With GGA-PBEsol, we obtain for a neutral scandium vacancy defect (VSc) (3-fold site) in Sc$_4$N$_2$Se$_3$ [C2/m] (simulation box of 27 atoms) a net μ$_{spin}$ per cell of 0.913 Bohr magnetons and a maximum site-projected spin moment of 0.327 Bohr magnetons.
With GGA-PBEsol, we obtain for the neutral tellurium self-interstitial (Te$_\text{i}$) in Sr$_4$Te$_3$ [R$\bar{3}$m] (simulation box of 28 atoms) (remark: doubtful: the moment doesn't fit the electron count, so bands are partly filled on this k-mesh) a net μ$_{spin}$ per cell of 0.653 Bohr magnetons and a maximum site-projected spin moment of 0.020 Bohr magnetons.
Calculations on a neutral chlorine vacancy defect (VCl) in La$_2$CN$_3$Cl [Cmmm] (simulation box of 28 atoms) with r2SCAN+rVV10 yield a net μ$_{spin}$ per cell of 1 Bohr magnetons and a maximum site-projected spin moment of 0.026 Bohr magnetons.
Calculations on a neutral I vacancy in Ca2PbI6 [P-31m] (27-atom cell) with r2SCAN+D3(BJ) yield a net μ$_{spin}$ per cell of 1 Bohr magnetons and a maximum site-projected spin moment of 0.348 Bohr magnetons.
With vdW-DF-cx+U, we obtain for chromium incorporated on the nickel sublattice (CrNi) (site 2 of 2) in alpha-MoNiO$_4$ (1 in every 4 substituted) a net μ$_{spin}$ per cell of 8 Bohr magnetons and a maximum site-projected spin moment of 2.837 Bohr magnetons.
With r2SCAN+rVV10, we obtain for chromium incorporated on the tantalum sublattice (CrTa) in TaZrHfS$_6$ [P3m1] (1 in every 4 substituted) (remark: doubtful) a net μ$_{spin}$ per cell of 3.195 Bohr magnetons.
Calculations on chromium incorporated on the aluminum sublattice (CrAl) in AlPt$_3$ [I4/mcm] (1 in every 8 substituted) with HSE (remark: doubtful) yield a net μ$_{spin}$ per cell of 3.285 Bohr magnetons.
With TASK, we obtain for titanium incorporated on the tellurium sublattice (TiTe) (4-fold site) in Ga$_2$Te$_5$ [I4/m] (1 in every 40 substituted) a net μ$_{spin}$ per cell of 2 Bohr magnetons and a maximum site-projected spin moment of 1.488 Bohr magnetons.